{"compound": "CaCoGeSi2", "space_group": "No. 107", "method": "HSE", "calculated band gap [eV]": 0.00}
{"compound": "ordered Rb0.5K0.5HI2", "space_group": "No. 23", "method": "HSE", "lowest optical phonon at the zone centre (negative if imaginary) [cm⁻¹]": 22.78}
{"compound": "V6WSi", "space_group": "Pm-3", "method": "GAM", "volume [Å³/atom]": 13.4}
{"compound": "Na3VO4", "space_group": "No. 215", "method": "r²SCAN", "volume [Å³/atom]": 14.6}
{"compound": "HgGeS", "space_group": "No. 156", "system": "+1.2% biaxial strain parallel to (0001)", "method": "optB86b-vdW", "energy relative to the unstrained cell [meV/atom]": 1.010, "mean in-plane stress, positive in tension [GPa]": 0.543}
{"compound": "CaIrP", "space_group": "No. 187", "method": "LDA", "volume [Å³/atom]": 18.8}
{"compound": "ZnInGaS3Te", "space_group": "No. 1", "method": "SOGGA", "calculated band gap [eV]": 1.37}
{"compound": "Tl2SrPb2Se4", "space_group": "No. 12", "method": "GGA-PBEsol", "remark": "without LO-TO splitting", "highest zone-center phonon frequency [cm-1]": 167}